Simulation summary

Q: What does derived from diffusion Monte Carlo on cohesion (with LDA's fixed nodes) and from the RPA on formation and cohesion (on r2SCAN's orbitals) give for Sb2O5 (C2/c)?
A: The cohesive energy missed by the RPA is 0.29 eV/atom.

Task: estimate the derived from diffusion Monte Carlo on cohesion (with LDA's fixed nodes) and from the RPA on formation and cohesion (on r2SCAN's orbitals) result for BaSiF6 (R-3m).
Answer: cohesive energy missed by the RPA 0.24 eV/atom

Task: estimate the derived from diffusion Monte Carlo on cohesion (with LDA's fixed nodes) and from the RPA on formation and cohesion (on r2SCAN's orbitals) result for SrBC2 (P21/c).
Answer: cohesive energy missed by the RPA 0.33 eV/atom

Q: What does derived from diffusion Monte Carlo on cohesion (with LDA's fixed nodes) and from the RPA on formation and cohesion (on r2SCAN's orbitals) give for Al2CO (R-3m)?
A: The cohesive energy missed by the RPA is 0.32 eV/atom.

Q: What does derived from diffusion Monte Carlo on cohesion (with LDA's fixed nodes) and from the RPA on formation and cohesion (on r2SCAN's orbitals) give for Ca2TeBr2 (P-3m1)?
A: The cohesive energy missed by the RPA is 0.33 eV/atom.

Task: estimate the derived from diffusion Monte Carlo on cohesion (with LDA's fixed nodes) and from the RPA on formation and cohesion (on r2SCAN's orbitals) result for SrAl2Sb2O7 (R32).
Answer: cohesive energy missed by the RPA 0.26 eV/atom

Q: What does derived from diffusion Monte Carlo on cohesion (with LDA's fixed nodes) and from the RPA on formation and cohesion (on r2SCAN's orbitals) give for B2As (Fddd)?
A: The cohesive energy missed by the RPA is 0.32 eV/atom.

Task: estimate the derived from diffusion Monte Carlo on cohesion (with LDA's fixed nodes) and from the RPA on formation and cohesion (on r2SCAN's orbitals) result for BaAlBO3F2 (P63/m).
Answer: cohesive energy missed by the RPA 0.25 eV/atom

Q: What does derived from diffusion Monte Carlo on cohesion (with LDA's fixed nodes) and from the RPA on formation and cohesion (on r2SCAN's orbitals) give for alpha-hexacelsian (Al2BaSi2O8)?
A: The cohesive energy missed by the RPA is 0.36 eV/atom.

Q: What does derived from diffusion Monte Carlo on cohesion (with LDA's fixed nodes) and from the RPA on formation and cohesion (on r2SCAN's orbitals) give for Al5B3C6 (Cm)?
A: The cohesive energy missed by the RPA is 0.39 eV/atom.

Q: What does derived from diffusion Monte Carlo on cohesion (with LDA's fixed nodes) and from the RPA on formation and cohesion (on r2SCAN's orbitals) give for AlSiCN (P3m1)?
A: The cohesive energy missed by the RPA is 0.27 eV/atom.

Task: estimate the derived from diffusion Monte Carlo on cohesion (with LDA's fixed nodes) and from the RPA on formation and cohesion (on r2SCAN's orbitals) result for Be3As2 (I-42d).
Answer: cohesive energy missed by the RPA 0.06 eV/atom

Task: estimate the derived from diffusion Monte Carlo on cohesion (with LDA's fixed nodes) and from the RPA on formation and cohesion (on r2SCAN's orbitals) result for rutile MgF2 (P42/mnm).
Answer: cohesive energy missed by the RPA 0.23 eV/atom

Task: estimate the derived from diffusion Monte Carlo on cohesion (with LDA's fixed nodes) and from the RPA on formation and cohesion (on r2SCAN's orbitals) result for LiB2C5N (Pnma).
Answer: cohesive energy missed by the RPA 0.41 eV/atom

Task: estimate the derived from diffusion Monte Carlo on cohesion (with LDA's fixed nodes) and from the RPA on formation and cohesion (on r2SCAN's orbitals) result for MgB2C2 (Cmce).
Answer: cohesive energy missed by the RPA 0.38 eV/atom

Task: estimate the derived from diffusion Monte Carlo on cohesion (with LDA's fixed nodes) and from the RPA on formation and cohesion (on r2SCAN's orbitals) result for B2O2S (Cm).
Answer: cohesive energy missed by the RPA 0.34 eV/atom

Q: What does derived from diffusion Monte Carlo on cohesion (with LDA's fixed nodes) and from the RPA on formation and cohesion (on r2SCAN's orbitals) give for SiS2 (P21/c)?
A: The cohesive energy missed by the RPA is 0.20 eV/atom.

Task: estimate the derived from diffusion Monte Carlo on cohesion (with LDA's fixed nodes) and from the RPA on formation and cohesion (on r2SCAN's orbitals) result for Mg2SeBr2 (R-3m).
Answer: cohesive energy missed by the RPA 0.20 eV/atom

Q: What does derived from diffusion Monte Carlo on cohesion (with LDA's fixed nodes) and from the RPA on formation and cohesion (on r2SCAN's orbitals) give for AlB3C3 (C2/m)?
A: The cohesive energy missed by the RPA is 0.44 eV/atom.

Q: What does derived from diffusion Monte Carlo on cohesion (with LDA's fixed nodes) and from the RPA on formation and cohesion (on r2SCAN's orbitals) give for AlSi4C4N (P3m1)?
A: The cohesive energy missed by the RPA is 0.34 eV/atom.

Q: What does derived from diffusion Monte Carlo on cohesion (with LDA's fixed nodes) and from the RPA on formation and cohesion (on r2SCAN's orbitals) give for α-MgSO4?
A: The cohesive energy missed by the RPA is 0.29 eV/atom.

Q: What does derived from diffusion Monte Carlo on cohesion (with LDA's fixed nodes) and from the RPA on formation and cohesion (on r2SCAN's orbitals) give for calcite-type AlBO3 (R-3c)?
A: The cohesive energy missed by the RPA is 0.34 eV/atom.

Task: estimate the derived from diffusion Monte Carlo on cohesion (with LDA's fixed nodes) and from the RPA on formation and cohesion (on r2SCAN's orbitals) result for CaSe (P63/mmc).
Answer: cohesive energy missed by the RPA 0.32 eV/atom

Task: estimate the derived from diffusion Monte Carlo on cohesion (with LDA's fixed nodes) and from the RPA on formation and cohesion (on r2SCAN's orbitals) result for LiF.
Answer: cohesive energy missed by the RPA 0.21 eV/atom

Task: estimate the derived from diffusion Monte Carlo on cohesion (with LDA's fixed nodes) and from the RPA on formation and cohesion (on r2SCAN's orbitals) result for B3N3I2 (C2).
Answer: cohesive energy missed by the RPA 0.31 eV/atom

Task: estimate the derived from diffusion Monte Carlo on cohesion (with LDA's fixed nodes) and from the RPA on formation and cohesion (on r2SCAN's orbitals) result for cristobalite-type BAsO4.
Answer: cohesive energy missed by the RPA 0.34 eV/atom

Task: estimate the derived from diffusion Monte Carlo on cohesion (with LDA's fixed nodes) and from the RPA on formation and cohesion (on r2SCAN's orbitals) result for BeB2 (F-43m).
Answer: cohesive energy missed by the RPA 0.28 eV/atom

Q: What does derived from diffusion Monte Carlo on cohesion (with LDA's fixed nodes) and from the RPA on formation and cohesion (on r2SCAN's orbitals) give for CF-type Al2CaO4?
A: The cohesive energy missed by the RPA is 0.28 eV/atom.

Q: What does derived from diffusion Monte Carlo on cohesion (with LDA's fixed nodes) and from the RPA on formation and cohesion (on r2SCAN's orbitals) give for B3AsP2 (Imm2)?
A: The cohesive energy missed by the RPA is 0.25 eV/atom.

Q: What does derived from diffusion Monte Carlo on cohesion (with LDA's fixed nodes) and from the RPA on formation and cohesion (on r2SCAN's orbitals) give for BeSiAs2O8 (P-4)?
A: The cohesive energy missed by the RPA is 0.29 eV/atom.

Task: estimate the derived from diffusion Monte Carlo on cohesion (with LDA's fixed nodes) and from the RPA on formation and cohesion (on r2SCAN's orbitals) result for B6O (R-3m).
Answer: cohesive energy missed by the RPA 0.41 eV/atom

Task: estimate the derived from diffusion Monte Carlo on cohesion (with LDA's fixed nodes) and from the RPA on formation and cohesion (on r2SCAN's orbitals) result for MgB2C6 (P21/c).
Answer: cohesive energy missed by the RPA 0.38 eV/atom